crystal & system & functional & remark & result \\
\hline
monoclinic HfO$_2$ & Ba at the Hf position complexed with W at the Hf position, charge -2, spin 1, about C1 symmetry, nucleus: Hf with 7 O at 2.04 to 2.24 Å, 3.35 Å from the atom with the most spin & r²SCAN on HSE06 geometries & hardly checked against measurements for such a metal; the isotropic part lacks core polarization & isotropic hyperfine coupling constant of ¹⁷⁷Hf 8.67 MHz; axial part (A∥ − A$_{iso}$)/2 of the ¹⁷⁷Hf hyperfine tensor 0.21 MHz \\
amorphous SiO2 with 4.1 OH per nm² & band of the C-C stretch of CH3 bonded to C (mixed with the rock of CH3 bonded to C; one mode per cell) at the reacting site before the step O-H* + O-Ru(EtCp)* → (O)2Ru* + EtCpH (earlier: Ru(EtCp)(dmpd) binds at O-H and loses dmpd as Hdmpd; dmpd = 2,4-dimethylpentadienyl), 1.5 nm² cell & r²SCAN+rVV10 & such values missed their lab check in r2SCAN+rVV10; one small patch, and a learned potential made the glass & harmonic vibrational frequency 989 1/cm; harmonic band position after H → D exchange 771 1/cm \\